First-principles data

SevenNet-0 (machine-learned potential) gives KLi2AuO2 (I4mm, No. 107) (+1% [110] uniaxial strain) an energy relative to the unstrained cell of 0.309 meV/atom and a uniaxial stress, positive in tension of 0.639 GPa.
MACE-MPA-0+D3(BJ) (machine-learned potential) gives ordered Sn0.375Ge0.625 (Pm, No. 6) ([100], [010] shear strain component = +4.5%) an energy relative to the unstrained cell of 3.954 meV/atom and a shear stress of 1.048 GPa.
PBEsol predicts that LaGaO3 (Imma, No. 74) (+1.5% biaxial strain parallel to (010), zero out-of-plane strain) has an energy relative to the unstrained cell of 6.757 meV/atom and a mean in-plane stress, positive in tension of 5.976 GPa.
SevenNet-0 (machine-learned potential) gives RuNiGe4 (R-3m, No. 166) (+3% biaxial strain parallel to (11-20), zero out-of-plane strain) an energy relative to the unstrained cell of 21.13 meV/atom and a mean in-plane stress, positive in tension of 6.239 GPa.
PBE predicts that ScInBi2O6 (R3) (+6.75% shear strain between [0001] and [11-20]) has an energy relative to the unstrained cell of 7.569 meV/atom and a shear stress of 2.452 GPa.
PBEsol predicts that ZrSi3O8 (Fmm2, No. 42) ((100) biaxial strain, ε = +3%) has an energy relative to the unstrained cell of 14.84 meV/atom and a mean in-plane stress, positive in tension of 4.057 GPa.
SevenNet-0+D3(BJ) (machine-learned potential) predicts that ordered Sn0.5Si0.5O2 (Cmmm, No. 65) ((001) biaxial strain, ε = +1.5%) has an energy relative to the unstrained cell of 5.620 meV/atom and a mean in-plane stress, positive in tension of 5.854 GPa.
GFN1-xTB (tight binding) predicts that α-Si3N4 (P31c) (-1% uniaxial strain along [0001]) has an energy relative to the unstrained cell of 0.940 meV/atom and a uniaxial stress, positive in tension of -2.733 GPa.
PBE+D4 predicts that parascandolaite (KMgF3) (+1.5% [110] uniaxial strain) has an energy relative to the unstrained cell of 0.989 meV/atom and a uniaxial stress, positive in tension of 1.565 GPa.
CHGNet 0.3.0 (machine-learned potential) gives Ti4PtNi3Si4 (Pm, No. 6) (+2.4% biaxial strain parallel to (001), zero out-of-plane strain) an energy relative to the unstrained cell of 14.88 meV/atom and a mean in-plane stress, positive in tension of 7.032 GPa.
LDA gives ordered Zr0.5Ti0.5O2 (Cmmm, No. 65) (+3.6% biaxial strain parallel to (001), zero out-of-plane strain) (remark: doubtful) an energy relative to the unstrained cell of 39.18 meV/atom.
SevenNet-0 (machine-learned potential) predicts that SrI2 (Fm-3m) (-1.5% biaxial strain in the (001) plane) has an energy relative to the unstrained cell of 2.974 meV/atom and a mean in-plane stress, positive in tension of -0.747 GPa.
rigid-ion Morse (force field) gives rutile SnO2 ((001) biaxial strain, ε = +2%) an energy relative to the unstrained cell of 11.69 meV/atom and a mean in-plane stress, positive in tension of 7.595 GPa.
MACE-MPA-0+D3(BJ) (machine-learned potential) predicts that Ga3Sc2AlPN5 (P3, No. 143) ((11-20) biaxial strain, ε = +3%) has an energy relative to the unstrained cell of 13.78 meV/atom and a mean in-plane stress, positive in tension of 5.538 GPa.
PBE predicts that HfWN2 (P-6, No. 174) (+2.4% biaxial strain parallel to (0001), zero out-of-plane strain) (remark: doubtful) has an energy relative to the unstrained cell of 26.64 meV/atom.
SevenNet-0 (machine-learned potential) predicts that AuFeTe2 (Cm, No. 8) (+3% [100] uniaxial strain) (remark: doubtful) has an energy relative to the unstrained cell of 1.944 meV/atom and a uniaxial stress, positive in tension of 0.749 GPa.
PET-OMat-S (machine-learned potential) predicts that Ti2TaNbRu4 (P4/mmm, No. 123) ((001) biaxial strain, ε = -1%) has an energy relative to the unstrained cell of 2.365 meV/atom and a mean in-plane stress, positive in tension of -2.479 GPa.
PET-MAD-S 1.6 (machine-learned potential) predicts that rocksalt TiN (Fm-3m, No. 225) ((001) biaxial strain, ε = +1.5%) has an energy relative to the unstrained cell of 7.722 meV/atom and a mean in-plane stress, positive in tension of 8.331 GPa.
revPBE+D3(BJ) predicts that CsPbSnI5 (Fmmm, No. 69) (+0.5% [010] uniaxial strain) has an energy relative to the unstrained cell of 0.111 meV/atom and a uniaxial stress, positive in tension of 0.172 GPa.
PBE gives SnSiGe2 (P-4m2) (+3.6% uniaxial strain along [001], other dimensions held) an energy relative to the unstrained cell of 8.579 meV/atom and a uniaxial stress, positive in tension of 2.894 GPa.
PET-OMat-S (machine-learned potential) gives orthorhombic perovskite ScAlO3 ((010) biaxial strain, ε = +1.5%) an energy relative to the unstrained cell of 5.074 meV/atom and a mean in-plane stress, positive in tension of 5.526 GPa.
EAM (force field) predicts that NiPd (P-3m1, No. 164) (-1% [11-20] uniaxial strain) has an energy relative to the unstrained cell of 0.631 meV/atom and a uniaxial stress, positive in tension of -1.573 GPa.
PBE gives Nb3VC2 (P3m1) (+1.2% shear strain between [0001] and [11-20]) an energy relative to the unstrained cell of -0.202 meV/atom and a shear stress of 0.042 GPa.
PET-MAD-S 1.6+D3(BJ) (machine-learned potential) predicts that ordered ZnSe0.5Te0.5 (P-4m2, No. 115) (+2% [110] uniaxial strain) has an energy relative to the unstrained cell of 1.387 meV/atom and a uniaxial stress, positive in tension of 0.933 GPa.
PBE+D3(BJ) predicts that ordered WS1.5Se0.5 (Cm, No. 8) (-0.5% [010] uniaxial strain) has an energy relative to the unstrained cell of 0.364 meV/atom and a uniaxial stress, positive in tension of -1.151 GPa.
PBEsol predicts that Zr3Ga2 (P4/mbm, No. 127) ((001) biaxial strain, ε = -1.5%) (remark: doubtful) has an energy relative to the unstrained cell of 5.574 meV/atom.
MACE-MPA-0+D3(BJ) (machine-learned potential) gives InScZnO4 (R3m, No. 160) (+3% [1-100] uniaxial strain) an energy relative to the unstrained cell of 4.761 meV/atom and a uniaxial stress, positive in tension of 4.033 GPa.
PET-MAD-S 1.6 (machine-learned potential) gives Ba2HfTaO6 (P4/mmm, No. 123) (-2.4% [001] uniaxial strain) an energy relative to the unstrained cell of 8.919 meV/atom and a uniaxial stress, positive in tension of -8.619 GPa.
PET-MAD-S 1.6 (machine-learned potential) gives ordered Sc0.6Al0.4N (R-3m, No. 166) (-0.5% [0001] uniaxial strain) an energy relative to the unstrained cell of 0.377 meV/atom and a uniaxial stress, positive in tension of -2.442 GPa.
PET-OMAD-S (machine-learned potential) gives BaSrTi2O6 (Pm, No. 6) (+3% [100] uniaxial strain) an energy relative to the unstrained cell of 2.429 meV/atom and a uniaxial stress, positive in tension of 2.062 GPa.
r2SCAN+D3(BJ) predicts that Pt4SSe4Te3 (Pm, No. 6) ([010], [001] shear strain component = +3.6%) has an energy relative to the unstrained cell of 2.671 meV/atom and a shear stress of 1.084 GPa.
CHGNet 0.3.0+D3(BJ) (machine-learned potential) gives Mg2ZnO3 (Immm, No. 71) ((001) biaxial strain, ε = +4.5%) an energy relative to the unstrained cell of 32.47 meV/atom and a mean in-plane stress, positive in tension of 11.69 GPa.